Computed values

Al$_{2}$GeO$_{5}$ (space group Cmcm), (0 0 1) slab, 4.7 Å film by vdW-DF3-opt2 -> electron affinity 3.5 eV